DFT results

| compound | symmetry | case | functional | remark | defect formation energy [eV] |
|---|---|---|---|---|---|
| cubic NbIrNi4 | F-43m | V_Nb^0 center, relative to the pure elements, supercell of 24 atoms | AM05 | doubtful: it includes the strain energy of another functional's geometry | 5.6 |
| triclinic Y3Au7Ga4 | P-1 | V_Y^0 center (site 1 of 2), relative to the pure elements, supercell of 28 atoms | r2SCAN | - | 2.9 |
| cubic MoMn2Al | Fm-3m | Mn_Mo^0 center, relative to the pure elements, supercell of 32 atoms | PET-OMat-S (machine-learned potential) | - | 0.2 |
| TaWSe2Te2 | P3m1 | neutral Se-on-Te antisite (site 4 of 4), 36-atom cell, from the pure elements | r²SCAN+rVV10 | - | -0.7 |
| Cs2NaYCl6 | Fm-3m | neutral Cl vacancy, 30-atom cell, from the pure elements | HSE06 | doubtful: it includes the strain energy of another functional's geometry | 4.6 |
| triclinic Sc3Si5 | P1 | V_Si^0 center (6-fold site), 32-atom supercell, Si-rich conditions | HSE06 | doubtful: it includes the strain energy of another functional's geometry | 1.1 |
| tetragonal Cs5AuO2Se | P4/mmm | Se_Au^0 center, relative to the pure elements, supercell of 36 atoms | HSE06 | doubtful: it includes the strain energy of another functional's geometry | 0.3 |
| CsLaIn2Br6 | R3 | neutral Li interstitial, 40-atom cell, from the pure elements | PBEsol | - | 0.2 |
| monoclinic ZrI4 | C2/c | V_I^0 center (site 3 of 4), 40-atom supercell, Zr-rich conditions | HSE06+D3(BJ) | doubtful: it includes the strain energy of another functional's geometry | 1.5 |
| trigonal Sr3SSe2 | P-3m1 | Se_S^0 center, relative to the pure elements, supercell of 24 atoms | PET-OMAD-S+D3(BJ) (machine-learned potential) | - | 0.5 |
| Mg4Ta3MnN8 | R-3m | neutral Mg-on-Ta antisite, 32-atom cell, from the pure elements | HSE06 | doubtful: it includes the strain energy of another functional's geometry | 1.1 |
| trigonal Ta3MoC2 | P3m1 | Mo_Ta^0 center (site 1 of 3), relative to the pure elements, supercell of 24 atoms | SevenNet-0 (machine-learned potential) | - | 0.6 |
| monoclinic ordered Ta0.5Nb0.5P | Pc | P_i^0 center, relative to the pure elements, supercell of 32 atoms | PBEsol | doubtful | 3.5 |
| In3Ga3P4As2 | Pmm2 | neutral P-on-In antisite (next to 2 As and 2 P), 24-atom cell, from the pure elements | SevenNet-l3i5 (machine-learned potential) | - | 1.3 |
| monoclinic Ga3P2As | C2/m | V_P^0 center (next to 1 As and 3 Ga), relative to the pure elements, supercell of 36 atoms | HSE06 | doubtful: it includes the strain energy of another functional's geometry | 2.7 |
| HfNbMnCo | F-43m | neutral Mn-on-Co antisite, 32-atom cell, from the pure elements | r2SCAN | - | 0.5 |